Simulation summary

- Y2AuAg (Amm2): PBEsol DOS within ~0.2 eV of EF 0.794 states/eV per atom, mean Fermi speed 3.446 10⁵ m/s
- Ba2CuAgGe6 (Amm2): PBEsol DOS within ~0.2 eV of EF 0.230 states/eV per atom
- MoCu (Pmma), same cell size and shape as MoPt: LDA (VWN) DOS within ~0.2 eV of EF 0.817 states/eV per atom, mean Fermi speed 3.709 10⁵ m/s
- RbCO3 (R-3c), same cell size and shape as CsCO3: r2SCAN (remark: doubtful: the average over energy may be far from the value at the Fermi level itself, and can even change the other way) DOS within ~0.2 eV of EF 1.117 states/eV per atom
- Mn2Fe2HfZrSi4 (C222), [010], [001] shear strain component = +3.6%: SOGGA DOS within ~0.2 eV of EF 0.722 states/eV per atom, spin polarization near EF -32.46 %, maximum atom-resolved spin moment 2.281 μB
- W2AlC (P6_3/mmc), (10-10) in-plane biaxial strain of -0.75%: optB88-vdW DOS within ~0.2 eV of EF 0.641 states/eV per atom, total energy per atom referenced to zero strain 1.541 meV/atom, average of the two in-plane principal stresses (tension taken as positive) -2.871 GPa
- LaIrGa3 (I4mm): HSE06 DOS within ~0.2 eV of EF 0.490 states/eV per atom, polycrystalline shear modulus in the Voigt-Reuss-Hill approximation 31.44 GPa, isotropic Young's modulus in the Voigt–Reuss–Hill (VRH) scheme 84.71 GPa, stiffness matrix element C11 127.6 GPa, stiffness matrix element C12 55.81 GPa, stiffness matrix element C13 83.20 GPa
- V5Al (Cmmm): PBEsol DOS within ~0.2 eV of EF 0.982 states/eV per atom, polycrystalline shear modulus in the Voigt-Reuss-Hill approximation 64.58 GPa, isotropic Young's modulus in the Voigt–Reuss–Hill (VRH) scheme 172.9 GPa, orientationally averaged unscreened plasma frequency 3.878 eV, ⟨ρλ⟩ (orientational average) 9.643 10⁻¹⁶ Ω m², Poisson's ratio νH in the Hill approximation 0.339